First-principles data

interfacial O at coincident Ir(111)/TiN(001) (ground-state interstitial site, one solute per 1.02 nm² of interface, 16:11 surface-cell match, rotation angle 4.3°, TiN under 3.6% and 0.3% in-plane strain) was studied in DFT (r2SCAN) (remark: not checked against measurements; an idealized interface, with no sites tried inside the TiN), where its segregation energy relative to a substitutional site in bulk Ir (negative = favorable segregation) equals -2.28 eV.
Within DFT (r2SCAN), fcc Ir symmetric tilt Σ5 (210)/[001] GB with Sc solute (solute replacing Ir at 1.9 Å from the GB plane, coverage of 1 atom per 0.83 nm²) (remark: this method missed its lab check) is found to have a segregation energy relative to a substitutional site in bulk Ir (negative = favorable segregation) of -0.51 eV.